First-principles data

We ran r²SCAN on Li2RbAs (#160) and found that its formation energy is -0.7 eV/atom.
When BaAgGaSn2 (I-4m2) is calculated with HSE (remark: doubtful: it includes the strain energy of another functional's geometry), the formation energy is -0.4 eV/atom.
When AuPt2Mg3 (#123) is calculated with r2SCAN-L, the formation energy is -0.8 eV/atom.
When Hg4CdS5 (#44) is calculated with r²SCAN, the formation energy is -0.3 eV/atom.
We ran GGA-PBEsol on Hg4CdSe3Te2 (#44) and found that its formation energy is -0.2 eV/atom.
We ran r2SCAN+SOC on Ga2Mg4BaSi (#123) and found that its formation energy is -0.3 eV/atom.
We ran GGA-PBEsol on RbCs2SbF6 (#146) and found that its formation energy is -2.6 eV/atom.
When Sc2Zn (I4/mmm) is calculated with GGA-PBEsol, the formation energy is -0.2 eV/atom.